DFT results

formula	space group	functional	result
TlPuV2O8	C2/m	r2SCAN+U	main component V_zz of the EFG tensor at Tl -7.58 ×10²¹ V/m²; EFG asymmetry parameter η at the Tl site 0.26; main component V_zz of the EFG tensor at V -3.05 ×10²¹ V/m²; EFG asymmetry parameter η at the V site 0.67; magnitude of the V quadrupole coupling constant 3.83 MHz; max. NQR freq. (V) 0.783 MHz
Sr5Ca2Sn3N2 (strontium calcium tin nitride)	#65	r2SCAN	main component V_zz of the EFG tensor at Ca -9.59 ×10²¹ V/m²; EFG asymmetry parameter η at the Ca site 0.01; magnitude of the Ca quadrupole coupling constant 9.46 MHz; max. NQR freq. (Ca) 2.03 MHz; main component V_zz of the EFG tensor at N -0.98 ×10²¹ V/m²; EFG asymmetry parameter η at the N site 0.10
RbGdMgTe3 (rubidium gadolinium magnesium telluride)	#63	r2SCAN+rVV10	main component V_zz of the EFG tensor at Rb -0.23 ×10²¹ V/m²; EFG asymmetry parameter η at the Rb site 0.43; magnitude of the Rb quadrupole coupling constant 0.743 MHz; max. NQR freq. (Rb) 0.383 MHz; main component V_zz of the EFG tensor at Gd 6.94 ×10²¹ V/m²; EFG asymmetry parameter η at the Gd site 0.15
Sr2Ir4ZnSn3	P-4m2	r2SCAN	main component V_zz of the EFG tensor at Sr 1.31 ×10²¹ V/m²; EFG asymmetry parameter η at the Sr site 0.59; magnitude of the Sr quadrupole coupling constant 9.65 MHz; max. NQR freq. (Sr) 1.56 MHz; main component V_zz of the EFG tensor at Zn 1.22 ×10²¹ V/m²; EFG asymmetry parameter η at the Zn site 0.00
CuAu-ordered CuInS2	P-4m2	r2SCAN	main component V_zz of the EFG tensor at Cu -0.39 ×10²¹ V/m²; EFG asymmetry parameter η at the Cu site 0.00; magnitude of the Cu quadrupole coupling constant 2.09 MHz; max. NQR freq. (Cu) 1.05 MHz; main component V_zz of the EFG tensor at In -0.36 ×10²¹ V/m²; EFG asymmetry parameter η at the In site 0.00
Mn2P5O16	#13	r2SCAN+U	main component V_zz of the EFG tensor at Mn -3.90 ×10²¹ V/m²; EFG asymmetry parameter η at the Mn site 0.55; magnitude of the Mn quadrupole coupling constant 31.1 MHz; max. NQR freq. (Mn) 8.88 MHz
intermetallic ScZr5Al6	#71	r2SCAN	main component V_zz of the EFG tensor at Sc 1.19 ×10²¹ V/m²; EFG asymmetry parameter η at the Sc site 0.44; magnitude of the Sc quadrupole coupling constant 6.32 MHz; max. NQR freq. (Sc) 1.33 MHz
TlAcI4 (thallium actinium iodide)	#12	r2SCAN+rVV10	main component V_zz of the EFG tensor at Tl 7.30 ×10²¹ V/m²; EFG asymmetry parameter η at the Tl site 0.12; main component V_zz of the EFG tensor at Ac -16.3 ×10²¹ V/m²; EFG asymmetry parameter η at the Ac site 0.76